Cadmium diffusion via vacancies in hexagonal MoC in P$\bar{6}$m2 (replacing carbon, with a carbon-site vacancy as its partner) was studied in PBEsol on r2SCAN geometries (remark: the same calculation in r2SCAN missed its lab check; an upper bound), where its activation energy of diffusion at a fixed vacancy concentration equals 1.91 eV.
Within optB86b-vdW on r2SCAN geometries, Ni migration by the vacancy mechanism in Pd2Si in P-62m (on Pd's site, paired with a vacancy of Pd) (remark: the same calculation in r2SCAN missed its lab check) is found to have an activation energy of diffusion at a fixed vacancy concentration of 1.15 eV.
Bismuth diffusion via vacancies in cubic NiSi$_{2}$ in Fm$\bar{3}$m (replacing silicon, with a silicon-site vacancy as its partner) was studied in PBEsol on r2SCAN geometries (remark: the same calculation in r2SCAN missed its lab check; an upper bound), where its activation energy of diffusion at a fixed vacancy concentration equals 0.59 eV.
Within optB86b-vdW on r2SCAN geometries, Fe migration by the vacancy mechanism in Ru2Al3 in I4/mmm (on Al's site, paired with a vacancy of Al) (remark: the same calculation in r2SCAN missed its lab check; an upper bound) is found to have an activation energy of diffusion at a fixed vacancy concentration of 0.66 eV.
Within PBEsol on r2SCAN geometries, sodium diffusion via vacancies in cubic ScAl in Pm$\bar{3}$m (replacing scandium, with a scandium-site vacancy as its partner) (remark: the same calculation in r2SCAN missed its lab check; the whole cell distorts, so it may depend on the cell's size; an upper bound) is found to have an activation energy of diffusion at a fixed vacancy concentration of 1.73 eV.
K migration by the vacancy mechanism in TiN in Fm-3m (on Ti's site, paired with a vacancy of Ti) was studied in PBEsol on r2SCAN geometries (remark: the same calculation in r2SCAN missed its lab check), where its activation energy of diffusion at a fixed vacancy concentration equals 3.72 eV.
Within r²SCAN, chromium diffusion via vacancies in hexagonal MoP in P$\bar{6}$m2 (replacing molybdenum, with a molybdenum-site vacancy as its partner) (remark: this method missed its lab check) is found to have an activation energy of diffusion at a fixed vacancy concentration of 3.87 eV.
Within PBEsol on r2SCAN geometries, cadmium diffusion via vacancies in cubic ZrN in Fm$\bar{3}$m (replacing zirconium, with a zirconium-site vacancy as its partner) (remark: the same calculation in r2SCAN missed its lab check) is found to have an activation energy of diffusion at a fixed vacancy concentration of 4.04 eV.
Zirconium diffusion via vacancies in trigonal W$_{2}$C in P$\bar{3}$1m (replacing tungsten, with a tungsten-site vacancy as its partner) was studied in r²SCAN (remark: this method missed its lab check), where its activation energy of diffusion at a fixed vacancy concentration equals 3.02 eV.
Within RPBE on r2SCAN geometries, Ir migration by the vacancy mechanism in TiC in Fm-3m (on Ti's site, paired with a vacancy of Ti) (remark: the same calculation in r2SCAN missed its lab check) is found to have an activation energy of diffusion at a fixed vacancy concentration of 5.60 eV.
Within r²SCAN, zinc diffusion via vacancies in cubic CoSi$_{2}$ in Fm$\bar{3}$m (replacing silicon, with a silicon-site vacancy as its partner) (remark: this method missed its lab check; a structure wasn't relaxed in its final electronic state; an upper bound) is found to have an activation energy of diffusion at a fixed vacancy concentration of 1.31 eV.
Within optB86b-vdW on r2SCAN geometries, hafnium diffusion via vacancies in cubic AuAl$_{2}$ in Fm$\bar{3}$m (replacing aluminum, with an aluminum-site vacancy as its partner) (remark: the same calculation in r2SCAN missed its lab check) is found to have an activation energy of diffusion at a fixed vacancy concentration of 0.82 eV.